Computed values

Calculations on Rb4Bi4O11F [P4/mmm] with r2SCAN+rVV10 (remark: with spin-orbit coupling) yield an energy relative to the most stable decomposition products of 44 meV atom⁻¹. Calculations on Hg<sub>2</sub>GeS<sub>2</sub> [P-4m2, tetragonal] with r2SCAN+rVV10 (remark: with spin-orbit coupling) yield an energy relative to the most stable decomposition products of 88 meV atom⁻¹.